Calculated properties

r2SCAN+rVV10//rev-vdW-DF2 run on CH3C(CH)CH3 adsorbed on the (110) facet of tetragonal-phase MoSi2 terminated by molybdenum and silicon (remark: the same calculation in rev-vdW-DF2 missed its lab check) finished: formation energy with CH4(g) and H2(g) as reference states = 2.93 eV